First-principles data

Q: What does r²SCAN+rVV10 give for amorphous In15Ge21Te64 (remark: a learned potential made the glass; this method failed its lab check; its conductivities tend to be low)?
A: The Allen–Feldman thermal conductivity κAF at T = 100 K is 0.130 W m⁻¹ K⁻¹, the Allen–Feldman thermal conductivity κAF at T = 150 K is 0.134 W m⁻¹ K⁻¹, the Allen–Feldman thermal conductivity κAF at T = 200 K is 0.136 W m⁻¹ K⁻¹, the Allen–Feldman thermal conductivity κAF at T = 250 K is 0.137 W m⁻¹ K⁻¹, the Allen–Feldman thermal conductivity κAF at T = 400 K is 0.138 W m⁻¹ K⁻¹ and the Allen–Feldman thermal conductivity κAF at T = 500 K is 0.139 W m⁻¹ K⁻¹.

Q: What does r²SCAN+rVV10 give for amorphous 55HfO2·26ZrO2·19TiO2 (remark: a learned potential made the glass; this method failed its lab check; its conductivities tend to be low)?
A: The Allen–Feldman thermal conductivity κAF at T = 600 K is 1.07 W m⁻¹ K⁻¹.

Task: estimate the r²SCAN+rVV10 result for amorphous Si0.53Ca0.47O1.19N0.227 (remark: a learned potential made the glass; this method failed its lab check; its conductivities tend to be low).
Answer: Allen–Feldman thermal conductivity κAF at T = 100 K 0.474 W m⁻¹ K⁻¹, Allen–Feldman thermal conductivity κAF at T = 150 K 0.648 W m⁻¹ K⁻¹, Allen–Feldman thermal conductivity κAF at T = 200 K 0.759 W m⁻¹ K⁻¹, Allen–Feldman thermal conductivity κAF at T = 250 K 0.835 W m⁻¹ K⁻¹, Allen–Feldman thermal conductivity κAF at T = 400 K 0.959 W m⁻¹ K⁻¹ and Allen–Feldman thermal conductivity κAF at T = 500 K 1.00 W m⁻¹ K⁻¹

Task: estimate the r²SCAN+rVV10 result for amorphous As18P9Te21Se52 (remark: a learned potential made the glass; this method failed its lab check; its conductivities tend to be low).
Answer: Allen–Feldman thermal conductivity κAF at T = 600 K 0.138 W m⁻¹ K⁻¹